Simulation summary

At the r2SCAN meta-GGA level, the (11-20) surface of BaAu3Si (space group R3m) (6.8 Å film) shows a mean nearest-neighbor separation of 2.579 Å. At the r2SCAN meta-GGA level, the LaIrCoO₆ (112̄0) surface (space group #149) (5.0 Å film) shows a mean nearest-neighbor separation of 1.868 Å, an extent of the slab's atomic coordinates along the surface normal of 5.971 Å and a shortest interatomic distance d_min of 1.710 Å. At the r2SCAN meta-GGA level, the (11-20) surface of HgZnSeTe (space group P3m1) (6.4 Å film) shows a mean nearest-neighbor separation of 2.569 Å, an extent of the slab's atomic coordinates along the surface normal of 5.102 Å and a shortest interatomic distance d_min of 2.410 Å. At the HSE06 hybrid DFT level, the KInO₂ (112̄0) surface (space group #194) (5.0 Å film) shows a mean nearest-neighbor separation of 2.177 Å, an extent of the slab's atomic coordinates along the surface normal of 4.146 Å and a shortest interatomic distance d_min of 1.989 Å. At the r2SCAN meta-GGA level, the Sr₃NiAu (110) surface (space group #12) (12.0 Å film) shows a mean nearest-neighbor separation of 2.843 Å, an extent of the slab's atomic coordinates along the surface normal of 11.18 Å and a shortest interatomic distance d_min of 2.213 Å. At the HSE06 hybrid DFT level, the (001) surface of LiLuF4 (space group I41/a) (10.5 Å film) shows a mean nearest-neighbor separation of 1.957 Å, an extent of the slab's atomic coordinates along the surface normal of 9.778 Å and a shortest interatomic distance d_min of 1.885 Å. At the r2SCAN meta-GGA level, the Mg₅Pd₄Sn (110) surface (space group #123) (8.8 Å film) shows a mean nearest-neighbor separation of 2.714 Å, an extent of the slab's atomic coordinates along the surface normal of 6.888 Å and a shortest interatomic distance d_min of 2.597 Å. At the DFT (PBEsol) level, a (001) film of AuBiO2 (about 12 Å thick (on the ordered crystal's own axes), with As for the outermost Bi) shows a mean nearest-neighbor separation of 1.984 Å, a separation of the outermost nuclei along the surface normal of 8.959 Å and a nearest-neighbour distance from a substitution site to the rest of the slab of 1.805 Å. According to r2SCAN meta-GGA, MgAuO2 (space group Cmmm) (remark: doubtful: two programs disagree under PBEsol) has a mean nearest-neighbor separation of 2.054 Å, a cell length b of 11.22 Å and an avg. distance from Au to its 2 NNs of 2.058 Å. According to DFT (PBEsol), the FePt₄Zn (110) surface (space group #123) (3.9 Å film) has a mean nearest-neighbor separation of 2.560 Å, an extent of the slab's atomic coordinates along the surface normal of 2.358 Å and a shortest interatomic distance d_min of 2.511 Å. At the r2SCAN meta-GGA level, the Ti₃W₄ (010) surface (space group #42) (11.3 Å film) shows a mean nearest-neighbor separation of 2.686 Å, an extent of the slab's atomic coordinates along the surface normal of 9.361 Å and a shortest interatomic distance d_min of 2.624 Å. According to r2SCAN meta-GGA, the CrPd₄Au₄ (100) surface (space group #139) (8.4 Å film) (remark: not the ground state) has a mean nearest-neighbor separation of 2.748 Å, an extent of the slab's atomic coordinates along the surface normal of 7.057 Å and a shortest interatomic distance d_min of 2.719 Å. At the r2SCAN meta-GGA level, the (100) surface of YbCuSb2 (space group P4/nmm) (12.9 Å film) shows a mean nearest-neighbor separation of 2.769 Å, an extent of the slab's atomic coordinates along the surface normal of 11.43 Å and a shortest interatomic distance d_min of 2.502 Å. At the r2SCAN meta-GGA level, the AgCuAl₃ (110) surface (space group #107) (4.0 Å film) shows a mean nearest-neighbor separation of 2.599 Å, an extent of the slab's atomic coordinates along the surface normal of 2.063 Å and a shortest interatomic distance d_min of 2.484 Å. At the DFT (PBEsol) level, the (100) surface of Cr3Al4 (space group I4/mmm) (7.5 Å film) (remark: doubtful) shows a mean nearest-neighbor separation of 2.516 Å, an extent of the slab's atomic coordinates along the surface normal of 6.169 Å and a shortest interatomic distance d_min of 2.335 Å. At the DFT (PBEsol) level, a (10-10) film of GdPdSb (about 8 Å thick, with Au for the outermost Pd) shows a mean nearest-neighbor separation of 2.824 Å, a separation of the outermost nuclei along the surface normal of 6.597 Å and a nearest-neighbour distance from a substitution site to the rest of the slab of 2.805 Å. At the DFT (PBEsol) level, the (110) surface of Bi2OSF2 (space group Pmc21) (6.9 Å film) shows a mean nearest-neighbor separation of 2.331 Å, an extent of the slab's atomic coordinates along the surface normal of 5.612 Å and a shortest interatomic distance d_min of 2.175 Å. At the HSE06+D3 level, a sheet of RhSbSe4 (space group C2/m) (2 layers) shows a mean nearest-neighbor separation of 2.505 Å, a separation of the outermost nuclei along the surface normal of 8.972 Å and an average interlayer spacing of 5.988 Å. According to HSE06 hybrid DFT, the ordered GaP₀.₅Sb₀.₅ (010) surface (space group #8) (10.2 Å film) has a mean nearest-neighbor separation of 2.423 Å, an extent of the slab's atomic coordinates along the surface normal of 8.978 Å and a shortest interatomic distance d_min of 2.316 Å. According to r2SCAN meta-GGA, the (001) surface of V2MoO6 (space group P42/mnm) (16.5 Å film) has a mean nearest-neighbor separation of 1.903 Å, an extent of the slab's atomic coordinates along the surface normal of 15.81 Å and a shortest interatomic distance d_min of 1.793 Å. According to r2SCAN meta-GGA, the TiNb₂Ge₆ (001) surface (space group #21) (13.5 Å film) has a mean nearest-neighbor separation of 2.633 Å, an extent of the slab's atomic coordinates along the surface normal of 11.52 Å and a shortest interatomic distance d_min of 2.585 Å. According to DFT (PBEsol), the SmMnSi (100) surface (space group #129) (3.9 Å film) has a mean nearest-neighbor separation of 2.556 Å, an extent of the slab's atomic coordinates along the surface normal of 2.384 Å and a shortest interatomic distance d_min of 2.362 Å. At the r2SCAN meta-GGA level, the CrZn₄ (110) surface (space group #87) (4.2 Å film) shows a mean nearest-neighbor separation of 2.589 Å, an extent of the slab's atomic coordinates along the surface normal of 2.839 Å and a shortest interatomic distance d_min of 2.584 Å. At the HSE06 hybrid DFT level, the SrCa₅S₆ (010) surface (space group #12) (18.1 Å film) shows a mean nearest-neighbor separation of 2.799 Å, an extent of the slab's atomic coordinates along the surface normal of 16.35 Å and a shortest interatomic distance d_min of 2.735 Å. At the HSE06 hybrid DFT level, the Cs₂PbBrI₃ (100) surface (space group #71) (8.8 Å film) shows a mean nearest-neighbor separation of 3.302 Å, an extent of the slab's atomic coordinates along the surface normal of 6.095 Å and a shortest interatomic distance d_min of 2.878 Å. According to DFT (PBEsol), a (110) film of AuBi (about 10 Å thick, with Pd for the outermost Au) has a mean nearest-neighbor separation of 2.775 Å, a separation of the outermost nuclei along the surface normal of 7.837 Å and a nearest-neighbour distance from a substitution site to the rest of the slab of 2.700 Å. According to HSE06 hybrid DFT, the TiGa₂F₈ (010) surface (space group #12) (10.3 Å film) has a mean nearest-neighbor separation of 1.861 Å, an extent of the slab's atomic coordinates along the surface normal of 9.326 Å and a shortest interatomic distance d_min of 1.749 Å. According to r2SCAN meta-GGA, the CoAg₂Al₂ (112̄0) surface (space group #160) (4.2 Å film) has a mean nearest-neighbor separation of 2.568 Å, an extent of the slab's atomic coordinates along the surface normal of 2.981 Å and a shortest interatomic distance d_min of 2.200 Å. According to r2SCAN meta-GGA, the BaY₂O₂ (101) surface (space group #139) (7.7 Å film) has a mean nearest-neighbor separation of 2.512 Å, an extent of the slab's atomic coordinates along the surface normal of 5.988 Å and a shortest interatomic distance d_min of 2.160 Å. At the r2SCAN meta-GGA level, the (010) surface of V3W3Cr2 (space group Immm) (8.5 Å film) shows a mean nearest-neighbor separation of 2.515 Å, an extent of the slab's atomic coordinates along the surface normal of 6.425 Å and a shortest interatomic distance d_min of 2.437 Å. At the r2SCAN meta-GGA level, the Nb₂Sn (001) surface (space group #139) (18.1 Å film) shows a mean nearest-neighbor separation of 2.867 Å, an extent of the slab's atomic coordinates along the surface normal of 16.23 Å and a shortest interatomic distance d_min of 2.805 Å. According to r2SCAN meta-GGA, the RuIr₄Co₃ (110) surface (space group #123) (3.7 Å film) has a mean nearest-neighbor separation of 2.498 Å, an extent of the slab's atomic coordinates along the surface normal of 1.862 Å and a shortest interatomic distance d_min of 2.447 Å.